First-principles data

1. Ca₂Zn₂Sn₃ (Cmcm): r²SCAN average interband contribution to Im(ε) in the 800–2500 nm range 27
2. NbMo₄ (C2/m): r²SCAN C46 -32.2 GPa
3. La₅SnTe₄ (I4/m): r²SCAN+rVV10 centre of gravity of the occupied Sn 5p states with respect to the Fermi energy -1.57 eV, n(Te 5s) per atom summed over filled states 1.6, centre of gravity of the occupied Te 5s states with respect to the Fermi energy -12.15 eV, n(Te 5p) per atom summed over filled states 4.4, centre of gravity of the occupied Te 5p states with respect to the Fermi energy -3.90 eV
4. Sr₂Al₂Ge₃ (C2/m): r²SCAN Sr 4d partial density of states at the Fermi level per eV per Sr atom 0.22, Al 3p partial density of states at the Fermi level per eV per Al atom 0.082, Ge 4s partial density of states at the Fermi level per eV per Ge atom 0.009, Ge 4p partial density of states at the Fermi level per eV per Ge atom 0.54
5. Ca₂Cu₂Si (C2/c): r²SCAN (remark: metallic, and in good metals electrons carry most of the heat) K/G 1.91, longitudinal speed of sound 5.10 km s⁻¹, transverse wave speed cT 2.83 km s⁻¹, Debye sound velocity vD 3.15 km s⁻¹, Debye temp. 349 K, minimum lattice thermal conductivity κ_min 0.83 W m⁻¹ K⁻¹
6. RaMnP2O7 (P-1): r²SCAN+U shifted to the HSE06 gap static index of refraction (electronic only) 1.68, high-frequency relative permittivity 2.81, refractive index at a wavelength of 589 nm 1.69, birefringence in the long-wavelength limit 0.019, birefringence Δn at 589 nm 0.020, νd 71
7. Fr₂LiPS₄ (Fddd): r²SCAN+rVV10 shifted to the HSE06 gap static index of refraction (electronic only) 1.94, high-frequency relative permittivity 3.75, refractive index at a wavelength of 589 nm 1.99, birefringence in the long-wavelength limit 0.028, birefringence Δn at 589 nm 0.031, νd 26
8. CsCaInCl₆ (P312): r²SCAN+rVV10 electric field gradient (EFG) Vzz at chlorine nuclei 10.4 ×10²¹ V/m², asymmetry parameter η of the Cl EFG tensor 0.38, magnitude of the Cl quadrupole coupling constant 20.6 MHz, highest Cl NQR frequency 10.6 MHz